scalar-relativistic MP2 run on single gas-phase pair of neutral As and Ba atoms, lowest-energy state found, zero impact parameter, as a function of c.m. collision energy (remark: not checked against measurements; less sure, as one determinant describes the pair poorly) finished: distance of closest approach at 10 eV = 1.782 Å, distance of closest approach at 30 eV = 1.514 Å
rev-vdW-DF2//r2SCAN+rVV10 run on Si(100)-(2×1):H,OH (one OH and one H per dimer, every OH on the same side of the row) after substituting Cl for 0.8 OH per nm², periodic surface cell, 1.18 nm² in area (remark: r2SCAN+rVV10 missed its lab check on level shifts) finished: change in the vacuum level from the unmodified surface, with potentials aligned deep in the slab = 0.37 eV